Simulation summary

1. Hg3BeTe4 [I-42m], temperature: 300: Boltzmann equation in r2SCAN+rVV10 mean lattice thermal conductivity at 300 K by the Boltzmann equation in r2SCAN 0.68 W/(m K), lattice thermal conductivity in its worst direction at 300 K by the Boltzmann equation in r2SCAN 0.57 W/(m K), ratio of the best direction's lattice thermal conductivity to the worst's at 300 K by the Boltzmann equation in r2SCAN 1.28, mean width of the phonons, as a share of their frequency, at 300 K by the Boltzmann equation in r2SCAN 6.43 %, share of the lattice thermal conductivity that is tunnelling between modes at 300 K by the Boltzmann equation in r2SCAN 14.63 %
2. Mn5Co3 [Cmmm, no. 65]: r2SCAN largest atomic moment 3.42 μB, magnetisation 1.66 T, size of the spin polarisation at Fermi level 88 %
3. AgCrSnSe2S2 [Imm2, no. 44]: r2SCAN magnetic moment 0.00 μB per atom
4. Ca2Ni3O8 [C2/m, no. 12]: r2SCAN density 4.44 g/cm³, energy above competing phases -2 meV/atom, cohesive energy 4.84 eV/atom
5. PtSnS [Pca21, no. 29], (0 1 0)-oriented surface: r2SCAN ionization energy 5.75 eV
6. HfRuGa [P-62m, no. 189], (10-10)-oriented surface: r2SCAN surface energy 2.33 J/m²
7. LaGeBi [Cmcm, no. 63], wavelength: 633, thickness: 10: r2SCAN yellowness b* 1, chroma C* 3, share of sunlight that a flat surface absorbs 42 %, transmittance of daylight through a film 10 nm thick 31 %, width of the hyperbolic range of photon energy 0.27 eV, contrast of the reflectance between polarisations at 633 nm 11 points
8. Sr2GaSbO6 [R-3, no. 148], (2-1-13)-oriented surface: r2SCAN surface energy 1.46 J/m²
9. Ge2S [Cmcm, no. 63], (0 1 0)-oriented surface: r2SCAN+rVV10 ionization energy 5.25 eV
10. TiPdGe [P-62m, no. 189], (11-21)-oriented surface: r2SCAN surface energy 1.58 J/m²
11. Sc2WC2 [C2/c, no. 15]: r2SCAN, from the Fermi surface mean plasma frequency 3.07 eV
12. TlDy3Te2 [Immm], temperature: 300: Boltzmann equation in the hybrid HSE06 (remark: without scattering by electrons; metallic, and in good metals electrons carry most of the heat; the lattice part leaves out scattering by electrons, so may be too high) mean lattice thermal conductivity at 300 K by the Boltzmann equation in HSE06 9.61 W/(m K), lattice thermal conductivity in its worst direction at 300 K by the Boltzmann equation in HSE06 7.10 W/(m K), ratio of the best direction's lattice thermal conductivity to the worst's at 300 K by the Boltzmann equation in HSE06 2.00
13. YRhAl [Pnma, no. 62]: r2SCAN volume 19.1 Å³ per atom
14. BaZrSi3O9 [P-6c2], (11-20) surface: r2SCAN surface energy 1.45 J/m²
15. BaZnOSe [Cmcm]: r2SCAN, harmonic lowest optical phonon at Γ (negative if imaginary) by r2SCAN 58 cm⁻¹, highest phonon at Γ without the LO shift by r2SCAN 596 cm⁻¹, lowest phonon among the waves that double the cell (negative if imaginary) by r2SCAN 38 cm⁻¹, most imaginary phonon (negative, or 0 if there is none) by r2SCAN 0 cm⁻¹, top of the phonon spectrum by r2SCAN 625 cm⁻¹, mean phonon frequency by r2SCAN 177 cm⁻¹
16. Ti6In2H [Fm-3m, no. 225]: r2SCAN volume 16.2 Å³ per atom